Computed values

Cu2SiSe3 in #36 by r²SCAN (remark: signs depend on the cell's orientation) => r33^ion -0.57 pm/V, r51^ion 0.66 pm/V, r13^ion 0.06 pm/V, r42^ion 0.62 pm/V, r23^ion -0.04 pm/V
Ca4Mg3H14 in #189 by r²SCAN (remark: signs depend on the cell's orientation) => r11^ion 0.42 pm/V
BaGeSi3O9 in #188 by r²SCAN (remark: signs depend on the cell's orientation) => r22^ion -0.87 pm/V
BaAg2HfSe4 in I222 by r2SCAN and r2SCAN+rVV10 (remark: signs depend on the cell's orientation) => r52^ion -3.90 pm/V, r41^ion -3.15 pm/V, r63^ion -3.15 pm/V
Zr2ON2 in #1 by r²SCAN (remark: signs depend on the cell's orientation) => r22^ion 1.85 pm/V, r11^ion 1.61 pm/V, r32^ion -1.33 pm/V, r43^ion -1.22 pm/V, r31^ion -0.92 pm/V, r53^ion -0.72 pm/V
B8O in Cm by r²SCAN (remark: signs depend on the cell's orientation) => r33^ion 0.01 pm/V, r23^ion 0.01 pm/V, r42^ion 0.03 pm/V, r62^ion 0.05 pm/V, r31^ion -0.04 pm/V, r53^ion 0.00 pm/V
Ca3SiO5 in P63mc by r²SCAN (remark: signs depend on the cell's orientation) => r33^ion 1.48 pm/V, r13^ion -0.51 pm/V, r51^ion -0.22 pm/V
Mg2InSbN4 in #31 by r²SCAN (remark: signs depend on the cell's orientation) => r33^ion -1.64 pm/V, r23^ion 1.11 pm/V, r13^ion 0.84 pm/V, r51^ion 0.52 pm/V, r42^ion 0.58 pm/V
Ag2BeGeS4 in #82 by r²SCAN (remark: signs depend on the cell's orientation) => r41^ion -1.36 pm/V, r63^ion -1.08 pm/V, r13^ion -0.02 pm/V, r51^ion 0.43 pm/V
Al2TeSe2 in I41md by r2SCAN and r2SCAN+rVV10 (remark: signs depend on the cell's orientation) => r33^ion -0.20 pm/V, r51^ion -0.63 pm/V, r13^ion -0.29 pm/V
MgGaAlS4 in #82 by r²SCAN (remark: signs depend on the cell's orientation) => r41^ion 0.25 pm/V, r63^ion -0.18 pm/V, r51^ion -0.16 pm/V, r13^ion 0.05 pm/V
RbCd(CO3)F in #188 by r²SCAN (remark: signs depend on the cell's orientation) => r22^ion -0.96 pm/V
SrMg2Ga2N4 in #8 by r²SCAN (remark: signs depend on the cell's orientation) => r11^ion -1.48 pm/V, r31^ion -1.16 pm/V, r53^ion -0.86 pm/V, r62^ion 1.03 pm/V, r33^ion 0.87 pm/V, r21^ion -0.09 pm/V
IrTaO4 in I41md by r²SCAN (remark: signs depend on the cell's orientation) => r33^ion -3.67 pm/V, r51^ion -4.58 pm/V, r13^ion -0.29 pm/V
w-boron nitride in #186 by r²SCAN (remark: signs depend on the cell's orientation) => r33^ion 0.89 pm/V, r13^ion -0.36 pm/V, r51^ion -0.28 pm/V
Ag2InBS4 in #82 by r²SCAN (remark: signs depend on the cell's orientation) => r51^ion 0.09 pm/V, r41^ion -1.66 pm/V, r13^ion -0.01 pm/V, r63^ion -0.93 pm/V
half-Heusler VRuSb by r²SCAN (remark: signs depend on the cell's orientation) => r41^ion -0.84 pm/V
SrTiSi3O9 in #188 by r²SCAN (remark: signs depend on the cell's orientation) => r22^ion -1.11 pm/V
CaLaGa3S7 in #4 by r²SCAN (remark: signs depend on the cell's orientation) => r63^ion 1.33 pm/V, r52^ion 0.72 pm/V, r32^ion -0.22 pm/V, r43^ion -0.22 pm/V, r12^ion -0.47 pm/V, r22^ion -0.21 pm/V
ordered W0.5Mo0.5Se0.5S1.5 in #156 by r2SCAN and r2SCAN+rVV10 (remark: signs depend on the cell's orientation) => r33^ion -0.01 pm/V, r22^ion 0.00 pm/V, r51^ion 0.00 pm/V, r13^ion 0.00 pm/V
C6H15BrN3NaO3 in #159 by r2SCAN and r2SCAN+rVV10 (remark: signs depend on the cell's orientation) => r51^ion -0.30 pm/V, r11^ion 0.01 pm/V, r33^ion -0.52 pm/V, r13^ion -0.18 pm/V
CaY2HfO6 in #146 by r²SCAN (remark: signs depend on the cell's orientation) => r13^ion -1.00 pm/V, r11^ion -0.86 pm/V, r33^ion -0.71 pm/V, r51^ion -0.32 pm/V, r22^ion -0.15 pm/V, r41^ion -0.07 pm/V
Sn3As4 in #215 by r2SCAN and r2SCAN+rVV10 (remark: signs depend on the cell's orientation) => r41^ion 0.51 pm/V
Ca10V6O25 in #174 by r²SCAN (remark: signs depend on the cell's orientation) => r11^ion 1.46 pm/V, r22^ion -0.91 pm/V